orthorhombic Ge4Se9 (space group No. 29) by HSE06+D3 => magnetization M 0.00 μB per atom